Simulation summary

At the LAK on r2SCAN geometries level, a Zn atom (bonded to 4 O; 3.74 Å from the defect) at interstitial H (charge -1; as a hydroxyl; nearest metals Ga at 2.3 Å, Ga at 2.5 Å, Ga at 2.6 Å, Zn at 3.1 Å and Zn at 3.1 Å) in amorphous gallium-zinc oxide (1:2 Ga:Zn) (remark: such values missed their lab check; a learned potential made the glass; metals trap two of the electrons, and in HSE06 such forms are almost never as stable as charge +1) shows a nuclear quadrupole coupling constant C_Q of ⁶⁷Zn of 14.4 MHz.
According to HSE06 on r2SCAN geometries, a Zn atom (bonded to 5 O at 1.99 to 2.20 Å) in amorphous In-Ga-Zn oxide (In:Ga:Zn = 5:1:3) (defect-free, quenched sample 3) (remark: such values missed their lab check; a learned potential made the glass) has a nuclear quadrupole coupling constant C_Q of ⁶⁷Zn of 13.0 MHz.
At the HSE06 on r2SCAN geometries level, a Zn atom (bonded to 5 O; to 4 O without the defect; 3.60 Å from the defect) at an O vacancy holding one H (charge -1; as H on metal; the missing O was bonded to 4 Zn; nearest metals Zn at 1.8 Å, Zn at 1.9 Å, Zn at 2.2 Å, Zn at 2.8 Å and Zn at 3.4 Å) in amorphous indium-zinc oxide (1:5 In:Zn) (remark: such values missed their lab check; a learned potential made the glass; it may ionize in a larger cell; metals trap two of the electrons, and in HSE06 such forms are almost never as stable as charge +1) shows a nuclear quadrupole coupling constant C_Q of ⁶⁷Zn of 20.7 MHz.
At the HSE06 on r2SCAN geometries level, a Zn atom (bonded to 4 O; 3.83 Å from the defect) at an O vacancy (charge +2; the missing O was bonded to 2 Ga and 1 Zn; nearest metals Ga at 1.7 Å, Zn at 1.9 Å, Ga at 1.9 Å, Zn at 3.3 Å and In at 3.3 Å) in amorphous In-Ga-Zn oxide (In:Ga:Zn = 1:1:2) (remark: such values missed their lab check; a learned potential made the glass; the structure isn't a minimum in HSE06; includes a lasting rearrangement of the glass) shows a nuclear quadrupole coupling constant C_Q of ⁶⁷Zn of -12.0 MHz.